DFT results

At the r²SCAN+rVV10 shifted to the HSE06 gap level, Cu(O₂)F₃ (P2/m, no. 10) shows a n at 589 nm of 1.32.
According to DFT-r2SCAN, the Mössbauer hyperfine parameters of 193Ir in Cr₂NiIr (P4/mmm, no. 123) has an Ir quadrupole splitting of -0.01 mm/s, an electric field gradient V_zz at Ir of -0.054 ×10²¹ V/m² and an EFG asymmetry parameter η at the Ir site of 0.00.
According to DFT-r2SCAN, BaIrSbO₆ (P312, no. 149) has an electric field gradient V_zz at Ir of -35.1 ×10²¹ V/m² and an EFG asymmetry parameter η at the Ir site of 0.00.
According to r²SCAN + spin-orbit coupling, YFeB2 (Pnma) has a MAE per unit volume of 0.069 MJ/m³ and a MAE of 0.020 meV per magnetic atom.
At the DFT-r2SCAN level, CaMgAuGa (C2/m, no. 12) shows an electric field gradient V_zz at Au of 12.0 ×10²¹ V/m², an EFG asymmetry parameter η at the Au site of 0.95, a size of the Au NMR quadrupolar coupling C_Q of 159 MHz and an Au NQR frequency ν_NQR (highest line) of 90.4 MHz.
According to r²SCAN+rVV10, the Mössbauer hyperfine parameters of 193Ir in IrPtBi₄ (P2/m, no. 10) has an Ir quadrupole splitting of -1.69 mm/s, an electric field gradient V_zz at Ir of -10.8 ×10²¹ V/m² and an EFG asymmetry parameter η at the Ir site of 0.31.
According to DFT-r2SCAN, Ca3Fe2N4 (Imm2) has a u_rms(N) along a at 298 K of 0.125 Å, an rms displacement of N along the b axis at 298 K of 0.083 Å and a r.m.s. amplitude of thermal vibration of N along the c-axis at T = 298 K of 0.103 Å.
According to r²SCAN+rVV10, Ba₆AgBi₂I₃ (C2/m, no. 12) has a heat of formation of -1.3 eV per atom.
According to DFT-r2SCAN, Ni₂AuZn₃ (P4/mmm, no. 123) has a size of the Au NMR quadrupolar coupling C_Q of 196 MHz and an Au NQR frequency ν_NQR (highest line) of 97.9 MHz.
At the DFT-r2SCAN level, the Mössbauer hyperfine parameters of 193Ir in Y₃Ir₂Ga (P4/mmm, no. 123) shows an Ir quadrupole splitting of -0.77 mm/s, an electric field gradient V_zz at Ir of -4.98 ×10²¹ V/m² and an EFG asymmetry parameter η at the Ir site of 0.00.
According to DFT-r2SCAN, Ba₃Ir₄In₄ (I-43m, no. 217) has a size of the Ir NMR quadrupolar coupling C_Q of 252 MHz and an Ir NQR frequency ν_NQR (highest line) of 126 MHz.
At the DFT-r2SCAN level, the 197Au Mössbauer spectrum of AuRhS2 (P2/c) shows an Au quadrupole splitting of -4.25 mm/s, an electric field gradient V_zz at Au of -39.8 ×10²¹ V/m² and an EFG asymmetry parameter η at the Au site of 0.21.